orthorhombic Co₂TaY₂ in Immm, orthorhombic, biaxially strained by -1.5% in the (001) plane / r2SCAN / distance from Ta to its farthest first-shell neighbor: 2.443 angstrom / relative change in the (001) interplanar spacing: 1.434 %